Simulation summary

short-circuited IrO2(100)/Hf0.5Zr0.5O2(001)/IrO2(100) capacitor with a polar Pca2_1 film and O-terminated electrodes, 8 cation planes thick, ordered alloy, rutile IrO2 strained to fit the film, abrupt single-domain model, polarization counted from cubic fluorite, with 1 O removed for each outermost cation at its top interface, polarized toward the top interface, at the interface that the polarization points toward by r2SCAN+rVV10 (remark: not checked against measurements; some inner layers became tetragonal or distorted; an electrode reconstructed; the film reconstructed here) → surface density of contacts between the film's Zr and the electrode's Ir 8.8 per nm², shortest Zr(film)–Ir(electrode) distance 2.55 Å, average Zr–Ir contact length (Zr in the film, Ir in the electrode) 2.92 Å, surface density of contacts between the film's Hf and the electrode's Ir 8.8 per nm², shortest Hf(film)–Ir(electrode) distance 2.76 Å, average Hf–Ir contact length (Hf in the film, Ir in the electrode) 3.02 Å